[DFT (r2SCAN)] CsAg3Te2 (C2/m): magnetization M = 0.0 μ_B/atom
[DFT (r2SCAN)] rhombohedral Ta2SbS4 (R3m): ρ = 7.08 g/cm^3, energy relative to the most stable decomposition products = 31 meV/atom, crystal binding energy relative to isolated atoms = 5.32 eV atom⁻¹, Fermi-level density of states = 0.49 per eV per atom
[r2SCAN with independent particles and HSE06's gap, where absorption reaches 1 per μm] orthorhombic antimony trioxide (Pccn): E(α = 1 μm⁻¹) = 3.42 eV
[r2SCAN+rVV10] CdCl (P21/m): magnetization M = 0.0 μ_B/atom